non-crystalline HfO2, reaction Hf-O + H2O → Hf-OH + H-O of one molecule with one Hf-O bond, mean from a sample of 3 typical bonds; r2SCAN on r2SCAN+rVV10 geometries (remark: the same calculation in r2SCAN+rVV10 missed its lab check on reaction energies; a learned potential made the glass; the search is unsure in glasses with a metal; many such bonds gave no path; at some sites the attacked bond doesn't fully break; the search may have missed a lower form; at some sites it includes a lasting rearrangement of the glass); ΔE_r with respect to the isolated gas molecule and the empty glass host (exothermic if < 0): 0.86 eV
TiAl3 intermetallic [I4/mmm, #139], sodium-on-titanium substitution, element-rich limits at μ_i = μ_i(pure element) or where a vacancy formation energy reaches zero, other compounds neglected; RPBE on r2SCAN geometries (remark: not checked against measurements); solution energy of Na under Ti-rich conditions, relative to bulk Na: 2.85 eV; solution energy of Na under Al-rich conditions, relative to bulk Na: 1.29 eV
low-density a-InGaZnO4 model with ρ = 4.75 g·cm⁻³, O atom (bonded to 1 In and 2 Zn at 1.87 to 2.06 Å), sample 4, generated by quenching, no defect introduced; HSE06 on r2SCAN geometries (remark: such values missed their lab check; a learned potential made the glass); oxygen-17 quadrupolar coupling C_Q: 5.47 MHz
bare Rh(111), O atom (in C2CoNO3; bonded to N) of reacted Co(CO)3(NO) (split into C2CoNO3 (on Rh) and CO (on Rh)), coverage 1.01 per nm²; r2SCAN ΔSCF on r2SCAN+rVV10 geometries (remark: not checked against measurements; other products may be lower; a charge-transfer final state, so the main line may lie higher); chemical shift of the oxygen 1s binding energy relative to oxygen bonded to nitrogen in Co(CO)3(NO) vapour, corrected by adding the work function of the adsorbate-free surface: -2.85 eV; electronic relaxation part of the work-function-corrected oxygen 1s XPS shift vs. O attached to N in Co(CO)3(NO) vapour (Φ of the adsorbate-free surface added): -2.92 eV
M-phase (P21/c) Hf0.5Zr0.5O2 (-101) film with 16 layers of metal ions and vacuum on both sides, clean surfaces, Hf and Zr occupying alternate lattice planes; r2SCAN on r2SCAN+rVV10 geometries (remark: not checked against measurements); surface energy γ (mean of both faces): 1.52 J/m²; relative energy ΔE referenced to monoclinic P21/c bulk: 208.0 meV per cation; abs. face-to-face vacuum-level offset: 0.00 eV
reaction Ru(EtCp)2* + O* → Ru(cyclo[C(CH2CH3)CCHCHCH])(EtCp)* + OH* on Ru(10-15); optB88-vdW//rev-vdW-DF2 (remark: the same calculation in rev-vdW-DF2 missed its lab check); activation energy E_a (reference: reactants adsorbed separately): 1.29 eV
nickel silicide NiSi2 [Fm-3m, #225], freestanding 4.97-nm-thick (111)-oriented thin film, 48 atomic planes, both surfaces ending in Si 0.78 Å above the adjacent Ni plane as cut, current in the [10-1] direction at 300 K, from atomic-sphere projections; r2SCAN meta-GGA; relative contribution of atomic layer 25 from the top (silicon) to the ballistic conductance: 1.1 %; relative contribution of atomic layer 26 from the top (nickel) to the ballistic conductance: 3.9 %; relative contribution of atomic layer 27 from the top (silicon) to the ballistic conductance: 1.1 %; relative contribution of atomic layer 28 from the top (silicon) to the ballistic conductance: 1.1 %; relative contribution of atomic layer 29 from the top (nickel) to the ballistic conductance: 4.0 %; relative contribution of atomic layer 30 from the top (silicon) to the ballistic conductance: 1.1 %
α-cristobalite SiO2(101), θ(F) = 4.9 nm⁻², etch step F2(g) → 2 F (near the surface, with no covalent bond to it), with none of the surface's bonds parted, where F isn't free, but shares its unpaired electron with O, 2.0 Å away (the first reaction of F2 near the Si-O back bond of (*O)SiF3; once the site has reacted with 2 HF), A = 1.63 nm² per surface cell; r2SCAN+rVV10 (remark: this method missed its lab check on barriers; a spin crossing wasn't calculated; another bond may react more easily; its electronic state is in doubt); energy barrier from the adsorbed state: 0.97 eV; energy of the transition state relative to the isolated reactants: 0.79 eV; energy barrier for the back reaction: 0.09 eV; overall energy barrier (largest energy rise from any state to any later state): 0.97 eV
Si(110) slab with H atoms on the remaining surface sites, band of the twist of SiH2 bonded to Cl and Si (one mode per cell) at the reacting site before the step SiH2Cl* → SiH* + HCl(g) (at two bonded surface atoms (Si-SiH2Cl and Si-H)), A_cell = 1.3 nm²; DFT (PBEsol); harmonic wavenumber: 656 cm^-1
trisilylamine adsorbed on Ge(100)-(2×1), with one H on each dimer atom, not dissociated, surface concentration 0.78E14 cm-2; r2SCAN+rVV10; closest-contact distance between adsorbate Si and surface H atoms not bonded to each other: 2.83 Å
TiBr3* decomposition to TiBr2* + Br* on the Si termination of C49-TiSi2(021) in the a < c < b cell setting; rev-vdW-DF2; breaking Ti-Br bond distance at the TS: 3.22 Å; absolute value of the transition-state imaginary frequency, frozen slab: 33 cm^-1; net Bader charge of the adsorbate at the transition state: -0.26 e; E_ZPE(TS) − E_ZPE(IS): -0.02 eV
gaseous SnCl3(NSi2H6), name: trichloro(disilylamido)tin; ωB97M-V without VV10//ωB97X-D3(BJ) (remark: not checked against measurements); isotropic static electronic polarizability: 20.2 Å^3